Relaxed structures from a DFT study of the aqueous equilibrium [As(C2H4NO2)(OH)2] + C2H5NO2 ⇌ [As(C2H4NO2)2(OH)] + H2O; ligand, in any protonation state: glycinate

They can include metastable forms and fragments. Learned potentials proposed many of the starting structures.

A dissolved species (1 As, 4 C, 9 H, 2 N and 5 O atoms, singlet), relaxed in B3LYP-D4 in a continuum of water:
21
pbc="F F F"
As -0.151 -1.584 0.423
N -1.602 1.603 -0.549
C -2.198 0.997 -1.764
C -1.273 -0.04 -2.414
O -0.192 -0.324 -1.82
O -1.671 -0.53 -3.494
H -0.724 2.09 -0.766
H -1.387 0.85 0.18
H -3.139 0.508 -1.474
H -2.43 1.79 -2.487
N 1.654 -0.526 0.29
C 2.296 -0.439 1.611
C 1.845 -1.599 2.493
O 0.792 -2.245 2.07
O 2.434 -1.873 3.533
H 1.434 0.392 -0.107
H 2.248 -1.016 -0.388
H 3.39 -0.444 1.524
H 1.989 0.493 2.106
O -1.075 -0.394 1.164
H -2.241 2.29 -0.131

A dissolved species (1 As, 4 C, 9 H, 2 N and 5 O atoms, singlet), relaxed in B3LYP-D4 in a continuum of water:
21
pbc="F F F"
As -0.291 -0.298 -1.351
N -1.955 1.146 -1.504
C -1.784 2.147 -0.449
C -0.324 2.218 -0.035
O 0.429 1.198 -0.405
O 0.129 3.145 0.616
H -1.907 1.569 -2.435
H -2.846 0.649 -1.431
H -2.36 1.854 0.441
H -2.118 3.147 -0.76
N 1.538 -1.273 -0.52
C 1.964 -1.174 0.891
C 1.188 -2.089 1.844
O 1.69 -2.271 2.975
O 0.093 -2.59 1.44
H 2.262 -0.859 -1.115
H 1.472 -2.256 -0.805
H 3.034 -1.412 0.979
H 1.828 -0.135 1.228
O -1.286 -1.03 -0.083
H -0.755 -1.687 0.48

A dissolved species (1 As, 4 C, 9 H, 2 N and 5 O atoms, singlet), relaxed in B3LYP-D4 in a continuum of water:
21
pbc="F F F"
As -0.763 1.27 0.764
N 2.24 -0.442 -0.365
C 2.741 -0.559 1.025
C 1.617 -0.841 2.03
O 0.426 -0.844 1.598
O 1.973 -1.045 3.211
H 1.524 0.349 -0.441
H 3.009 -0.25 -1.017
H 3.233 0.387 1.29
H 3.49 -1.362 1.073
N -1.713 -0.364 -0.139
C -2.495 0.078 -1.304
C -2.906 1.538 -1.136
O -2.268 2.192 -0.204
O -3.764 2.043 -1.853
H -2.309 -0.804 0.571
H -0.982 -1.039 -0.381
H -3.389 -0.544 -1.446
H -1.874 0.009 -2.209
O 0.425 1.535 -0.392
H 1.785 -1.309 -0.673

A dissolved species with 12 outer waters (1 As, 4 C, 33 H, 2 N and 17 O atoms, singlet), relaxed in B3LYP-D4 in a continuum of water:
57
pbc="F F F"
As -0.064 0.035 -1.982
N -1.96 1.156 -1.996
C -2.123 1.745 -0.669
C -0.751 2.007 -0.081
O 0.238 1.314 -0.608
O -0.555 2.797 0.832
H -1.843 1.9 -2.704
H -2.739 0.547 -2.256
H -2.636 1.04 0.002
H -2.695 2.684 -0.687
N 1.817 -0.837 -1.161
C 2.359 -0.528 0.173
C 1.455 -0.89 1.344
O 1.86 -0.55 2.486
O 0.368 -1.511 1.141
H 2.506 -0.537 -1.856
H 1.717 -1.861 -1.291
H 3.313 -1.061 0.326
H 2.577 0.545 0.236
O -0.953 -1.207 -1.065
H -0.451 -1.422 -0.221
O -1.714 -0.181 2.462
H -1.274 -0.122 3.337
H -1.061 -0.682 1.929
O 3.208 2.791 -1.33
H 3.924 3.426 -1.477
H 2.832 3.027 -0.44
O 1.599 2.68 -3.527
H 1.589 1.741 -3.766
H 2.146 2.726 -2.702
O -4.243 -0.816 1.77
H -3.337 -0.612 2.12
H -4.599 -1.493 2.365
O -3.573 -1.927 -0.681
H -3.844 -1.524 0.179
H -2.674 -1.568 -0.854
O 2.197 3.404 1.116
H 2.616 2.78 1.756
H 1.247 3.161 1.095
O -0.028 -4.25 0.63
H 0.096 -3.333 0.947
H -0.985 -4.31 0.394
O 3.41 1.641 2.87
H 2.917 0.796 2.711
H 4.318 1.461 2.583
O 0.107 -0.271 4.583
H 0.355 0.569 4.998
H 0.767 -0.401 3.858
O -1.012 3.51 -3.367
H -0.063 3.235 -3.428
H -1.232 3.852 -4.246
O -2.72 -4.444 -0.013
H -2.858 -5.007 -0.789
H -3.072 -3.553 -0.277
O 1.548 -3.755 -1.568
H 0.941 -4.005 -0.827
H 1.034 -3.911 -2.374
